Computed values

Calculations on a surface W atom (bonded to 10 W, and to 2 C and Ru of the adsorbate; 0.1 Å below the adsorbate-free surface's top heavy atom) beside reacted tricarbonyl(1,3-cyclohexadiene)ruthenium (split into C8H8O2Ru (on W) and CO (on W)) on bare W(110) (coverage 0.88 per nm²) with RPBE ΔSCF on r2SCAN+rVV10 geometries (remark: its lab check passed, but had no case like this; other products may be lower) yield a W 4f7/2 BE (vs. EF, one-point calibration to experiment) of 31.17 eV and an EB(W 4f7/2) − EB(substrate W 4f7/2) of -0.22 eV. Calculations on a W atom (bonded to 1 O at 2.12 Å and 10 W at 2.61 to 3.29 Å; in the electrode's outer plane) in a stack of W(110)/amorphous HfO₂/W(110) stack with LAK ΔSCF on r2SCAN geometries (remark: atoms' shifts narrowly missed their lab check; one small model of the interface; the stack has a lower, rebuilt form) yield a W 4f7/2 BE (vs. EF, calibrated to one measured line) of 31.30 eV and a W 4f binding energy shift relative to the average peak position in the electrode interior of 0.14 eV.